r2SCAN+rVV10 predicts that NaCl-type SnSb has a formation energy of -0.01 eV/atom.
DFT (r2SCAN) gives YAgS2 (P3m1) a formation energy of -1.56 eV/atom.
hybrid DFT (HSE06) predicts that MgBeTe2 (I-42d) has a formation energy of -0.73 eV/atom.
DFT (r2SCAN) predicts that Rb2GeF6 (P-3m1) has a formation energy of -3.00 eV/atom.
DFT (r2SCAN) predicts that Ni3Sn-type La3Al (P63/mmc) has a formation energy of -0.26 eV/atom.
DFT (r2SCAN) gives ErNiH3 (Pm-3m) a formation energy of -0.49 eV/atom.
DFT (r2SCAN) gives cubic CaZrF6 (Fm-3m) a formation energy of -4.11 eV/atom.
DFT (r2SCAN) gives K3BiF6 (Fm-3m) a formation energy of -2.75 eV/atom.
DFT (PBEsol) predicts that LuNi2Al (Fm-3m) has a formation energy of -0.53 eV/atom.
DFT (r2SCAN) gives PtHg (P4/mmm) a formation energy of -0.01 eV/atom.
DFT (r2SCAN) gives Sc2Pt3Si2 (Pbam) a formation energy of -1.27 eV/atom.
r2SCAN+rVV10 gives KCdAs (P63/mmc) a formation energy of -0.52 eV/atom.